Simulation summary

We ran DFT (r2SCAN) on Pd at the Ir position in Y4IrIn (space group F-43m, no. 216) (sublattice concentration 1/4) and found that its density of states within about 0.4 eV of the Fermi level is 0.788 states/eV per atom.
We ran PET-MAD-S 1.6 (machine-learned potential) on Rh2NiAl3 (space group P4/mmm, no. 123) and found that its volume is 13 Å³/atom.
We ran DFT (r2SCAN) on a neutral native Ba interstitial in BaInVF6 (space group P3m1, no. 156) (27-atom supercell) and found that its net spin moment of the cell is 8 μB and its largest spin moment on one atom is 2.170 μB.
We ran r2SCAN+SOC on the (100) surface of Zr2TiN (space group Immm) (4.9 Å film) and found that its density of states within about 0.2 eV of the Fermi level is 0.762 states/eV per atom.
When Pb at the In position in HfPd2In (space group P4/mmm, no. 123) (ε_biaxial = +1.6%, strain plane (001) in the ordered-cell basis, doping level 1/8) is calculated with DFT-PBEsol, the density of states within about 0.4 eV of the Fermi level is 0.514 states/eV per atom.
We ran hybrid DFT (HSE06) on a (100)-oriented LaPt2Zn2 surface (space group I4/mmm, no. 139) (film 8.0 angstroms in thickness) and found that its calculated band gap is 0.0 eV.
We ran r2SCAN+rVV10+SOC on a (10-10)-oriented BeZn2STe2 surface (space group P6_3mc, no. 186) (film 6.9 angstroms in thickness) and found that its ionization potential is 5.3 eV.
When IrRhAu4Zn10 (space group Cmmm, no. 65) is calculated with DFT (LDA), the density of states within about 0.4 eV of the Fermi level is 0.275 states/eV per atom.